Simulation summary

With PBEsol ΔSCF on r2SCAN+rVV10 geometries, we obtain for an O atom (in C2H6GaO3; bonded to O and C) of the adsorbed product of the step O-GaMe2* + O3 → O-GaMe(CH2-OOOH)* (earlier: GaMe3 binds at O-H and loses Me as CH4) on (101) surface of α-cristobalite SiO2 with a single-silanol density of 4.9 nm⁻² (areal coverage of 0.61 per square nanometer) (remark: its lab check passed, but had no case like this; the product may have lower forms) an O 1s core-level binding energy (CLBE, from the surface's pre-adsorption vacuum level, aligned to one measured peak) of 539.22 eV and an O 1s CLS relative to the substrate component of 1.28 eV.
With PBEsol ΔSCF on r2SCAN+rVV10 geometries, we obtain for an O atom (bonded to Ru; one of 3 alike) of intact adsorbed RuO4 on fluorinated monoclinic HfO2(-111) surface (18.3 F/nm²) (areal coverage of 0.76 per square nanometer) (remark: its lab check passed, but had no case like this; the surface is metastable, as it has a lower form; a bond of the surface opens; less sure, as electrons probably drifted into a level that the hole pulls down) an O 1s core-level binding energy (CLBE, from the surface's pre-adsorption vacuum level, aligned to one measured peak) of 539.07 eV and an O 1s CLS relative to the substrate component of 1.24 eV.
With PBEsol ΔSCF on r2SCAN+rVV10 geometries, we obtain for a surface O atom (bonded to 2 Al, and to Si of the adsorbate; 0.2 Å above the adsorbate-free surface's top heavy atom) beside reacted SiCl4 (split into Cl3Si (on Al and O) and Cl (on Al)) on clean α-Al2O3(0001) (areal coverage of 0.73 per square nanometer) (remark: its lab check passed, but had no case like this; other products may be lower) an O 1s core-level binding energy (CLBE, from the surface's pre-adsorption vacuum level, aligned to one measured peak) of 537.51 eV and an O 1s CLS relative to the substrate component of 2.05 eV.
With r2SCAN ΔSCF on r2SCAN+rVV10 geometries, we obtain for an O atom (in OH; bonded to H, and to Ga and In of the surface) of reacted H2O (split into OH (on Ga and In) and H (on O)) on bare a-InGaZnO4 surface (areal coverage of 0.86 per square nanometer) (remark: its lab check passed, but had no case like this; one small patch, and a learned potential made the glass; other products may be lower) an O 1s core-level binding energy (CLBE, from the surface's pre-adsorption vacuum level, aligned to one measured peak) of 538.43 eV, an O 1s CLS relative to the substrate component of 2.39 eV, an initial-state contribution to the O 1s core-level shift relative to the substrate peak of 1.34 eV and an O 1s final-state shift vs. the substrate line of 1.05 eV.
With PBEsol ΔSCF on r2SCAN geometries, we obtain for an O atom (bonded to 1 Al at 1.87 Å and 3 Hf at 2.18 to 2.21 Å; bonded to the added Al; 4.4 Å into the monoclinic HfO2(010) from the electrode's outer plane) at Al on Hf's site (3.4 Å into the monoclinic HfO2(010) from the electrode's outer plane) in a stack of stack of HfO2 (monoclinic, (010) orientation) between TiN(001) electrodes with its oxygen content raised by 7.5 atoms/nm² (remark: atoms' shifts narrowly missed their lab check; one small model of the interface; the oxide's binding energies are probably too high) an O 1s BE (vs. EF, calibrated to one measured line) of 531.11 eV.
With r2SCAN ΔSCF on r2SCAN+rVV10 geometries, we obtain for an O atom (bonded to C) of intact adsorbed CO on Ru(0001)-(2×2) with 0.25 ML of O in hcp sites (areal coverage of 0.99 per square nanometer) an O 1s BE (vs. EF, one-point calibration to experiment) of 531.83 eV.